compound	symmetry	method	remark	result
Fe9Al2Ga	P-3m1	mBEEF	doubtful: it includes the strain energy of another functional's geometry	enthalpy of mixing ΔH_mix from the Pm3̄m end members Fe₃Ga and Fe₃Al 1.422 meV/atom
Fe₉AlGa₂	P3̄m1	GGA-PBEsol	-	enthalpy of mixing ΔH_mix from the Pm3̄m end members Fe₃Ga and Fe₃Al 1.298 meV/atom; Poisson's ratio (Voigt–Reuss–Hill average) 0.344; polycrystalline longitudinal elastic wave velocity v_l 5.859 km s⁻¹; shear sound speed (polycrystalline) 2.858 km s⁻¹; Θ_D (elastic) 421.6 K